DFT results

crystal, system, functional, remark, result
amorphous Al2O3 surface with an OH density of 7.2 nm⁻², "reaction [C2H3O2]* + MoO2(acac)2 → acac* + [C2H3O2]MoO2(acac)* (MoO2(acac)2 = bis(acetylacetonato)dioxomolybdenum) at a full inhibitor layer of acetic acid (bound by AcOH + OH* → C2H3O2* + H2O; 5.4 per nm²), less one molecule per cell,, cell footprint 1.11 nm², gas pressure set to 10 Pa", transition-state theory on r2SCAN+rVV10, "not checked against measurements; from a constrained structure, not a true saddle; one patch of a glass that a learned potential made; the product can fall back, so it assumes a further step that takes 1 s; the reference layer relaxed to a lower form; the slab has a lower form; with estimated vibrations", "log10 of the site-normalised net rate (s⁻¹) at 150 °C, parallel reactions not considered -23.5; log10 of the site-normalised net rate (s⁻¹) at 250 °C, parallel reactions not considered -22.3; log10 of the site-normalised net rate (s⁻¹) at 350 °C, parallel reactions not considered -21.6"
bare Cu(111) surface, "reaction Mn(EtCp)2 → C14H17Mn* + H* (by C-H scission; Mn(EtCp)2 = bis(ethylcyclopentadienyl)manganese), cell footprint 0.88 nm²", r2SCAN+rVV10, "this method missed its lab check on barriers; crowded by its periodic images; includes a change of spin, on which the methods differ by about 1 eV", activation barrier relative to the adsorbed state 0.91 eV
amorphous SiO2 surface with an OH density of 4.1 nm⁻², "reaction O-[C3H9Si]* + Y(MeCp)3 → O-Y(MeCp)2* + [C3H9Si]MeCp (Y(MeCp)3 = tris(methylcyclopentadienyl)yttrium) at a full inhibitor layer of (dimethylamino)trimethylsilane (bound by SiMe3(NMe2) + H* → SiC3H9* + C2H7N; 2.8 per nm²), less one molecule per cell,, cell footprint 1.45 nm²", ωB97M-V//r2SCAN+rVV10, "not checked against measurements; a higher saddle may lie on the way; from a constrained structure, not a true saddle; one patch of a glass that a learned potential made; the slab has a lower form", energy of the transition state with respect to the separated reactants 2.41 eV; activation barrier relative to the adsorbed state 3.48 eV
"Mo(110)-(2×1)-O (0.5 ML, threefold hollow sites)", "MoCl5 adsorbed, cell footprint 1.12 nm²", r2SCAN+rVV10, not checked against measurements; includes a rearrangement of the surface; the adsorbed molecule has a nearly broken bond, molecular adsorption energy (negative if bound) -3.36 eV
bare TiN(100) surface, "inhibitor layer of CF3C2H4SH (bound by CF3C2H4SH → C3H4SF3* + ½ H2), cell footprint 1.78 nm²", rev-vdW-DF2//r2SCAN+rVV10, r2SCAN+rVV10 missed its lab check on layers' densities and losses, stepwise reaction energy per added molecule for a coverage increase from 0 to 0.6 molecules/nm² -1.35 eV
amorphous HfO2 with 6.7 OH per nm², "reaction C3H7O* + H2O → iPrOH + OH* at a full inhibitor layer of isopropanol (bound by iPrOH + OH* → C3H7O* + H2O; 5.0 per nm²), 1.19 nm² cell", ωB97M-V//r2SCAN+rVV10, r2SCAN+rVV10 missed its lab check on layers' densities and losses; an unconfirmed saddle; one patch of a glass that a learned potential made; the top comes before the co-reactant splits, activation barrier relative to the adsorbed state 0.79 eV; energy of the transition state with respect to the separated reactants -0.02 eV
"W(110)-(2×1)-O (0.5 ML, threefold hollow sites)", "reaction HfCl4 → HfCl3* + Cl* at a full inhibitor layer of aniline (bound by aniline → C6H6N* + ½ H2; 3.5 per nm²), cell footprint 1.70 nm²", optB88-vdW//r2SCAN+rVV10, not checked against measurements; the top may be a constrained point on the way into the layer, energy of the transition state with respect to the separated reactants 1.06 eV; activation barrier relative to the adsorbed state 1.55 eV
"amorphous Ta2O5, 4.7 OH per nm², after the RuCpEt(CO)2 reaction O-H* + RuCpEt(CO)2 → O-Ru(C5H5)(CO)2* + C2H6", "reaction Ru(C5H5)(CO)2* + H2 → RuH(CO)2* + CpH, cell footprint 1.27 nm²", r2SCAN+rVV10, not checked against measurements; a higher saddle may lie on the way; one patch of a glass that a learned potential made; the slab has a lower form, activation barrier relative to the adsorbed state 1.33 eV; energy of the transition state with respect to the separated reactants 1.25 eV